First-principles data

| Crystal | Space group | Case | Functional | Remark | Result |
|---|---|---|---|---|---|
| CaGa4Ti | P6/mmm | - | PET-OMat-S (machine-learned potential) | - | average volume per atom 19 Å³/atom |
| Zr4S4Te3Se | - | sheet | DFT-LDA | - | calculated E_gap 0.0 eV |
| HfO5W | Pmc2_1 | - | HSE06 hybrid DFT | - | calculated lowest direct bandgap 2.015 eV |
| GaInN6Sc4 | C2/m | -1.5% biaxial strain in the (001) plane | PET-OMat-S+D3(BJ) (machine-learned potential) | - | energy relative to the unstrained structure 5.908 meV/atom; mean in-plane normal stress in the tension-positive convention -5.892 GPa |
| RbLaZr2O6 | Amm2 | +0.8% biaxial strain in the (001) plane | GGA-PBE | - | average volume per atom 15 Å³/atom |
| tetragonal bilayer strontium ruthenate | - | - | GGA-PBE | - | formation enthalpy -2.0 eV per atom |
| HfS8TiZr2 | Pmm2 | - | GGA-PBEsol | - | largest on-site spin moment 0.223 Bohr magnetons |
| GeO8SiSn2 | Immm | - | rigid-ion Morse (force field) | - | average volume per atom 10 Å³/atom |
| C15 CaPt2 | - | at 1.5 GPa | optB88-vdW | - | mean density of states in a window of roughly ±0.2 eV centred on EF 0.676 states/eV per atom |
| CdHgTe2 | P3m1 | - | HSE06 hybrid DFT | - | calculated lowest direct bandgap 0.303 eV |
| Cd4MgO8Zn3 | Pm | - | revTPSS | doubtful: the gap is so narrow that the bands may be inverted | mh* (harmonic average over directions) 0.205 m0 |
| InAl2AsSb2 | Cm | - | r2SCAN+SOC | - | average volume per atom 29 Å³/atom |
| La2BiAlO6 | R-3 | - | GGA-PBE | - | average volume per atom 14 Å³/atom |
| cubic dititanium carbide | - | +1.6% biaxial strain in the (110) plane | GFN1-xTB (tight binding) | - | average volume per atom 13 Å³/atom |
| scandium aluminate (ScAlO3) | - | two-dimensional crystal | HSEsol | doubtful | ionization energy 9.1 eV |
| BaClP | I4mm | - | GGA-PBE | doubtful: it includes the strain energy of another functional's geometry | formation enthalpy -0.9 eV per atom |